Calculated properties

| Formula | Theory | Remark | Work of separation [J/m²] |
|---|---|---|---|
| the Σ31 (7-32)[11-2] symmetric tilt grain boundary in bcc W | r²SCAN | not checked against measurements | 5.22 |